YSc2Ni3 (space group P4/mmm) was studied in DFT (r2SCAN), where its D(E) averaged from about 0.2 eV below to about 0.2 eV above EF equals 0.651 states/eV per atom.
A neutral La vacancy (3-fold site) in La5Si2Te (space group Fmmm) (32-atom cell) was studied in HISS+SOC, where its D(E) averaged from about 0.4 eV below to about 0.4 eV above EF equals 0.808 states/eV per atom.
Within PET-OMat-S (machine-learned potential), HfZr3Ni4Au2 (space group Amm2, #38) is found to have a V/N of 16.4 Å³ per atom.
The point defect V_O⁰ (6-fold site) in Ba2LaNbO6 (space group I4/m, #87) (cell size N_atoms = 40) was studied in DFT-PBEsol, where its maximum atomic displacement in the host lattice equals 0.164 Å.
The point defect Mn_Mg in MgYPd (space group P-62m, #189) (1 out of 9) was studied in DFT (r2SCAN), where its D(E) averaged from about 0.4 eV below to about 0.4 eV above EF equals 0.724 states/eV per atom, its spin polarization near EF equals -2.93 %, its total magnetization of the cell equals 4.331 Bohr magnetons and its largest single-site spin moment (m_max) equals 4.305 Bohr magnetons.
Within r2SCAN+rVV10, the V10Co (110) surface (space group C2/m, #12) (t_film = 7.7 Å) is found to have a D(E) averaged from about 0.2 eV below to about 0.2 eV above EF of 1.159 states/eV per atom.
Within hybrid DFT (HSE06), Be2SnPbPAs3 (space group P1) is found to have a mean nearest-neighbour (NN) distance of lead for a coordination number of 4 of 2.661 Å.
the Ta2VFe3 (10-10) surface (space group P63/mmc, #194) (t_film = 8.4 Å) was studied in DFT-PBEsol, where its net magnetic moment μ equals 0.51 μB per atom.